Task: estimate the LDA result for the (100) surface of La2ScGe2 (P4/mbm) (7.5 Å film).
Answer: mean density of states in a window of roughly ±0.2 eV centred on E_F 1.292 states/eV per atom

Q: What does HSE03 give for the (010) surface of LuWO4 (P2/c) (16.4 Å film)?
A: The mean density of states in a window of roughly ±0.2 eV centred on E_F is 0.215 states/eV per atom.

Task: estimate the r²SCAN result for Rh2B(001) (Pnnm, orthorhombic) (4.7 Å thin film).
Answer: mean density of states in a window of roughly ±0.2 eV centred on E_F 1.419 states/eV per atom

Q: What does HSE03 give for LaAuGaAl2(100) (Imm2, orthorhombic) (4.3 Å thin film) (remark: doubtful)?
A: The mean density of states in a window of roughly ±0.2 eV centred on E_F is 0.417 states/eV per atom.

Task: estimate the PBEsol result for SrMgZnGa2(100) (I-4m2, tetragonal) (6.5 Å thin film).
Answer: mean density of states in a window of roughly ±0.2 eV centred on E_F 0.640 states/eV per atom

Task: estimate the HSE12s result for a (110) surface slab of RuNi2Cu2Al5 (roughly 8 angstroms thick, using the ordered phase's crystallographic axes, outermost aluminum atoms replaced by indium).
Answer: mean density of states in a window of roughly ±0.2 eV centred on E_F 0.343 states/eV per atom

Q: What does r²SCAN give for Ca2Zn3(100) (P4/mbm, tetragonal) (7.0 Å thin film) (remark: doubtful)?
A: The mean density of states in a window of roughly ±0.2 eV centred on E_F is 0.650 states/eV per atom.

Q: What does PBEsol give for the (110) surface of Pd3AuZn4 (P4/mmm) (6.1 Å film)?
A: The mean density of states in a window of roughly ±0.2 eV centred on E_F is 0.340 states/eV per atom.

Task: estimate the vdW-DF result for the (11-20) surface of CaIn2 (P63/mmc) (7.3 Å film) (remark: doubtful: the cells may differ in a second way, such as a distortion that only some of them made, so their differences needn't come from the stated change).
Answer: mean density of states in a window of roughly ±0.2 eV centred on E_F 0.561 states/eV per atom

Q: What does HSE06 give for BaNi2Ge (R-3m, rhombohedral)?
A: The mean density of states in a window of roughly ±0.2 eV centred on E_F is 0.588 states/eV per atom and the Fermi velocity averaged over the Fermi surface is 5.218 10⁵ m/s.

Task: estimate the r²SCAN result for a (110) surface slab of RhPt2Al3 (thickness ≈ 8 Å, Cu substituted for the outermost Al).
Answer: mean density of states in a window of roughly ±0.2 eV centred on E_F 0.415 states/eV per atom

Q: What does HSE06 give for Sc2RhZn (Fm-3m)?
A: The mean density of states in a window of roughly ±0.2 eV centred on E_F is 0.459 states/eV per atom and the Fermi velocity averaged over the Fermi surface is 6.858 10⁵ m/s.